InGaZnO4 in a low-density amorphous state at 5.24 g/cm³, Zn atom (bonded to 5 O; 3.77 Å from the defect) at interstitial H (charge +1; as a hydroxyl; nearest metals Zn at 2.5 Å, Zn at 2.6 Å, Zn at 2.6 Å, In at 2.7 Å and In at 3.2 Å) by r2SCAN (remark: such values missed their lab check; a learned potential made the glass; includes a lasting rearrangement of the glass) → C_Q (e²qQ/h) of ⁶⁷Zn 18.1 MHz, quadrupolar asymmetry parameter ηQ 0.16